Calculated properties

crystal & case & theory & remark & average ion-clamped dielectric constant ε∞ \\
\hline
tetragonal P42/nmc HfO2 with Ca substituting 6.25% of the cation sites and charge-compensating vacancies on 3.12% of the O sites & fully relaxed Hf30Ca2O62 supercell, one special quasi-random structure & r²SCAN+rVV10 & not checked against measurements; the tetragonal cell is distorted, and is tetragonal only on average & 4.63 \\
tetragonal (P42/nmc) HfO2 with Ta on 3.12% of the cation sites and N on 1.56% of the anion sites & stress-free, one quasi-random Hf31TaO63N cell & r²SCAN & not checked against measurements; the tetragonal cell is distorted, and is tetragonal only on average; the cell is held, and may deform if free & 4.72 \\
tetragonal P42/nmc ZrO2 with Ga substituting 12.5% of the cation sites and charge-compensating vacancies on 3.12% of the O sites & Zr28Ga4O62 SQS supercell, one configuration, matched to the polar phase's (001) plane at -2% biaxial strain, own lowest-energy orientation & LDA & not checked against measurements; the tetragonal cell is distorted, and is tetragonal only on average & 5.38 \\
polar orthorhombic (Pca21) Hf0.5Zr0.5O2 with Mn on 6.25% of the cation sites and compensating vacancies on 3.12% of the O sites & stress-free, one quasi-random Hf15Zr15Mn2O62 cell & LDA & not checked against measurements & 5.39 \\
(Lu, Ta) co-doped monoclinic Hf0.5Zr0.5O2 (P21/c) with 6.25% Lu and 6.25% Ta on the cation sites & fully relaxed Hf14Zr14Lu2Ta2O64 supercell, one special quasi-random structure & HSE06 & not checked against measurements & 4.40 \\
ZrO2 (Pca2₁) doped with Ti at 12.5% of the cation sublattice & fully relaxed Zr28Ti4O64 supercell, one special quasi-random structure & LDA & not checked against measurements & 5.78 \\
tetragonal P42/nmc Hf0.5Zr0.5O2 with Mg substituting 3.12% of the cation sites and charge-compensating vacancies on 1.56% of the O sites & Zr16Hf15MgO63 SQS supercell, one configuration, matched to the polar phase's (111) plane at +2% biaxial strain, own lowest-energy orientation & PBEsol & not checked against measurements; the tetragonal cell is distorted, and is tetragonal only on average & 5.23 \\
tetragonal P42/nmc Hf0.5Zr0.5O2 with Ba substituting 3.12% of the cation sites and charge-compensating vacancies on 1.56% of the O sites & Zr16Hf15BaO63 SQS supercell, one configuration, matched to the polar phase's (001) plane at -1% biaxial strain, own lowest-energy orientation & r²SCAN+rVV10 & not checked against measurements; the tetragonal cell is distorted, and is tetragonal only on average & 4.90 \\
orthorhombic Pca2_1 ZrO2 with Al and Si on 6.25% and 3.12% of the cation sites and compensating V_O on 1.56% of the O sites & fully relaxed Zr29Al2SiO63 supercell, one special quasi-random structure & LDA & not checked against measurements; the polar phase is strongly distorted & 5.32 \\
monoclinic (P21/c) HfO2 with Al on 3.12% and Gd on 3.12% of cation sites and compensating vacancies on 1.56% of O sites & fully relaxed Hf30AlGdO63 supercell, one special quasi-random structure & LDA & not checked against measurements & 4.91 \\
tetragonal P42/nmc ZrO2 with Y substituting 6.25% of the cation sites and charge-compensating vacancies on 1.56% of the O sites & Zr30Y2O63 SQS supercell, one configuration, matched to the polar phase's (001) plane at 0% biaxial strain, own lowest-energy orientation & r²SCAN+rVV10 & not checked against measurements & 5.00 \\
t-phase (P42/nmc) Hf0.5Zr0.5O2 with Ge dopants on 3.12% of cation sites and non-charge-compensating vacancies on 1.56% of O sites & fully relaxed Zr16Hf15GeO63 supercell, one special quasi-random structure & PBEsol & not checked against measurements & 5.45 \\